Calculated properties

Formula & Space group & Functional & Atomic volume [Å³ per atom] \\
\hline
Zr2TaNbGe2 & #71 & r2SCAN & 18.6 \\
In3AlAs4 & #25 & LDA & 26.4 \\